Calculated properties

- Ti₄Nb₃Al₉ intermetallic [P4/mmm], point defect Hf_Ti (site 2 of 3), 1 in 8: optB88-vdW (remark: doubtful: it includes the strain energy of another functional's geometry) ΔE_sub 0.28 eV
- GeSi₃O₈ [Cmmm], point defect Ga_Si (site 1 of 2), 1 in 6: MACE-MPA-0+D3(BJ) (machine-learned potential) ΔE_sub 3.83 eV
- GeSi₅N₈ [I4̄], point defect C_N (next to 1 Ge and 2 Si), 1 in 16: LDA (remark: doubtful: it includes the strain energy of another functional's geometry) ΔE_sub 3.63 eV
- Y₂CN₃Br [Cmmm], point defect O_N (next to 4 Y), 1 in 12: PBEsol (remark: doubtful: it includes the strain energy of another functional's geometry) ΔE_sub -2.37 eV
- lead titanium niobium oxide (Pb₂TiNbO₆) [P4/mmm], point defect F_O (next to 1 Nb and 1 Ti), 1 in 18: PBE (remark: doubtful: it includes the strain energy of another functional's geometry) ΔE_sub 0.17 eV
- scandium bismuth aluminum oxide (ScBi₂AlO₆) [R3̄], point defect Sn_Bi, 1 in 8: PBEsol ΔE_sub 0.55 eV
- α-WSi₂, point defect Zr_W, 1 in 9: PBE ΔE_sub 0.16 eV
- body-centered cubic Nb, point defect Ta_Nb, 1 in 32: LDA (remark: doubtful: it includes the strain energy of another functional's geometry) ΔE_sub 0.02 eV
- hafnium zirconium carbide (HfZrC₂) [R3̄m], point defect O_C, 1 in 14: SCAN (remark: doubtful: it includes the strain energy of another functional's geometry) ΔE_sub -4.56 eV
- SnGe₂SiO₈ [Imm2], point defect Al_Ge (site 1 of 2), 1 in 6: PBEsol ΔE_sub -2.05 eV
- Pb₇S₅Te₂ [P1̄], point defect Cu_Pb (next to 5 S and 1 Te), 1 in 14: PBE (remark: doubtful: it includes the strain energy of another functional's geometry) ΔE_sub 1.60 eV
- CrH2 [Fm-3m], Zr substituting for Cr, 1 in 8: revTPSS (remark: not the ground state; doubtful: it includes the strain energy of another functional's geometry) ΔE_sub -2.33 eV